Computed values

At the r²SCAN level, a C dangling bond (backed by three C) with added H near the interface of SiO2 on diamond(111) (0.9 Å into the diamond from interface 1) (remark: one site in one model; shallow levels aren't counted; a lower structure may be missing) shows a stable charge across the gap of diamond of 0.00 e.